Computed values

Task: estimate the r2SCAN+rVV10 result for non-crystalline Si59C7H34 (density 2.000 g/cm³) (remark: a learned potential made the glass; the alloy has partly unmixed).
Answer: Cahill minimum lattice thermal conductivity at 300 K 1.1 W m⁻¹ K⁻¹, high-temperature limit of the Cahill-Pohl minimum thermal conductivity 1.4 W m⁻¹ K⁻¹, vL 6.81 km s⁻¹ and transverse speed of sound 3.89 km s⁻¹

Q: What does r2SCAN+rVV10 give for non-crystalline Si30N25O10H35 (density 2.206 g/cm³) (remark: a learned potential made the glass)?
A: The Cahill minimum lattice thermal conductivity at 300 K is 1.3 W m⁻¹ K⁻¹, the high-temperature limit of the Cahill-Pohl minimum thermal conductivity is 1.6 W m⁻¹ K⁻¹, the vL is 6.69 km s⁻¹ and the transverse speed of sound is 3.73 km s⁻¹.